Simulation summary

Crystal & Symmetry & System & Method & Result \\
\hline
RhZr$_{2}$Y & P4mm & - & DFT-LDA & D(E) averaged from about 0.2 eV below to about 0.2 eV above E$_{F}$ 1.251 states/eV per atom; Fermi-surface average of v$_{F}$ 2.615 10⁵ m/s \\
Ti$_{2}$SSe$_{2}$Te & P3m1 & - & LDA (VWN) & D(E) averaged from about 0.2 eV below to about 0.2 eV above E$_{F}$ 0.401 states/eV per atom \\
MnCr$_{2}$Ta & F$\bar{4}$3m & under biaxial strain of +1.2% in the (111) plane & r2SCAN meta-GGA & D(E) averaged from about 0.2 eV below to about 0.2 eV above E$_{F}$ 0.502 states/eV per atom; Fermi-surface average of v$_{F}$ 2.524 10⁵ m/s; elastic strain energy 3.979 meV atom⁻¹; mean in-plane normal stress in the tension-positive convention 4.170 GPa \\
AuLuGe & P6$_{3}$mc & ε = +2% along [1$\bar{1}$00], all other strain components zero & DFT (PBEsol) & D(E) averaged from about 0.2 eV below to about 0.2 eV above E$_{F}$ 0.189 states/eV per atom; ħω_p (directional average) 1.737 eV; directionally averaged resistivity–mean free path product 77.83 10⁻¹⁶ Ω m²; elastic strain energy 4.285 meV atom⁻¹; σ (uniaxial, tension positive) 3.461 GPa \\